Computed values

Crystal	Space group	System	Theory	Aluminum-27 nuclear quadrupole coupling eQV_zz/h [MHz]	N↑ − N↓ in the atom's Voronoi cell [electrons]
α-Al2O3	R-3c	C_Al-Mg_Al associate, charge -1, spin 1/2, about C1 symmetry, nucleus: Al with 6 O at 1.82 to 2.12 Å, 3.18 Å from the atom with the most spin	PBEsol on HSE06 geometries	5.21	0.012